Simulation summary

## CdMgS5Zn3 (R3m, #160), (11-20) slab, d_slab = 5.8 Å
revPBE+D3(BJ) results
ionization potential: 5.84 eV

## Pb5SSe4 (Immm, #71)
HSE06 results
computed band-gap energy: 0.90 eV

## orthorhombic tridymite (SiO2) (C2221), (110) surface, 13.2 Å film
PBEsol+D3 results
remark: doubtful: it includes the strain energy of another functional's geometry
surface formation energy: 1.86 J/m2
measured: SiO2 (amorphous): mean surface energy 0.259 J/m² (296 K, surface in air, HF solution calorimetry)

## CoGePtSi (Pmc2_1, #26), (0 1 0) slab, d_slab = 18.1 Å
PET-OMat-S (machine-learned potential) results
surface formation energy: 1.60 J/m2

## CGe5Si6 (Pmm2, #25), C_{Si}^{×} defect (site 4 of 4), 48-atom supercell, referenced to the pure elements
PBE results
E_form: 1.88 eV

## zincblende cadmium sulfide, (1 1 0) slab, d_slab = 4.2 Å
PBE results
average nearest-neighbor distance ⟨dNN⟩: 2.481 Å
slab thickness between the outermost nuclei: 2.441 Å
minimum interatomic distance: 2.481 Å

## zinc-blende InP (F-43m)
LDA results
vL (polycrystal): 4.898 km/s
shear sound speed (polycrystalline): 2.648 km/s
θD from the mean sound velocity: 301.4 K
measured: longitudinal speed of sound 5.13 km/s, transverse speed of sound 3.1 km/s (zincblende, 300 K), Debye temperature 321 K

## In2NP (R3m, #160), (11-20) slab, d_slab = 5.7 Å
r²SCAN results
conduction band minimum below the vacuum level: 4.54 eV

## Al2AsSb (R3m, #160), Vac_{Sb}^{×} defect, 28-atom simulation cell
PBEsol0 results
remark: doubtful: the moment doesn't fit the electron count, so bands are partly filled on this k-mesh
computed maximum bandgap in the neighbourhood of the Fermi energy: 1.192 eV
computed HOMO-LUMO energy gap ΔEHL: 0.000 eV
M_tot per cell: 0.750 Bohr magnetons
maximum local spin moment: 0.050 Bohr magnetons

## cesium triiodide (Pnma, #62), (0 0 1) slab, d_slab = 10.5 Å
PBEsol results
ionization potential: 5.96 eV

## GeO8Si3 (C2, #5), Vac_{Si}^{×} defect (site 1 of 2), 24-atom simulation cell
PBEsol results
M_tot per cell: 4 Bohr magnetons
maximum local spin moment: 0.590 Bohr magnetons

## GeSiO4 (Pc), neutral O vacancy (site 1 of 4), 24-atom cell
PBE results
mean radial shift ⟨Δr⟩ of the defect's first neighbours (negative if inward): -0.244 Å
maximum atomic displacement in the host lattice: 0.658 Å

## beta-lead fluoride, Ba_{Pb} defect, 1/8 substitution
r²SCAN results
unit-cell edge length a: 5.952 Å
average nearest-neighbor distance at the 8-coordinate dopant site: 2.640 Å
ΔV/V (per-atom volumes): 1.678 %

## As2Ga3Sb (Cm, #8), Sb_{As}^{×} defect (site 1 of 4), 36-atom supercell, referenced to the pure elements
LDA results
remark: doubtful: it includes the strain energy of another functional's geometry
E_form: 0.37 eV

## AuHf2 (I4/mmm, #139), Nb_{Hf} defect, 10% Nb-doped
PBEsol results
density of states N(E) averaged over approximately EF ± 0.4 eV: 0.575 states/eV per atom

## wurtzite indium nitride (P6_3mc, #186), Eu_{In} defect, 25% Eu-doped
LDA results
M_tot per cell: 6 Bohr magnetons
maximum local spin moment: 6.559 Bohr magnetons

## LaI3 (R-3)
HSE06@PBE results
computed smallest direct gap: 4.886 eV

## Li3Pb (Fm-3m, #225), Vac_{Pb}^{×} defect, 32-atom simulation cell
PBE results
density of states N(E) averaged over approximately EF ± 0.4 eV: 0.331 states/eV per atom

## P4PdZn (Pc, #7)
PBEsol results
unit-cell edge length a: 5.936 Å
lattice parameter b: 4.840 Å
c lattice constant: 7.563 Å

## C2NbTa (C2/m, #12)
PBE results
unit-cell edge length a: 13.79 Å
lattice parameter b: 3.167 Å
c lattice constant: 6.340 Å
mass per unit volume: 11.01 g/cm3
average nearest-neighbor distance ⟨dNN⟩: 2.229 Å
lattice angle β of the conventional cell: 103.3 degrees

## Al2As3Ga4P3 (P1, #1)
PBEsol+D3 results
remark: doubtful: it includes the strain energy of another functional's geometry
ΔHf: -0.39 eV atom⁻¹

## Ga2SeTe, Se_{Ga}^{×} defect (next to 1 Ga and 3 Te) in a sheet, 64-atom supercell, referenced to the pure elements
r²SCAN results
remark: doubtful: it includes the strain energy of another functional's geometry
E_form: 2.59 eV

## GaBAsSb (R3m)
WC results
computed smallest direct gap: 0.797 eV

## AsGa6P5 (P3m1, #156), Vac_{P}^{×} defect (site 2 of 5), 36-atom simulation cell
HSE06 results
computed HOMO-LUMO energy gap ΔEHL: 0.000 eV
maximum local spin moment: 0.082 Bohr magnetons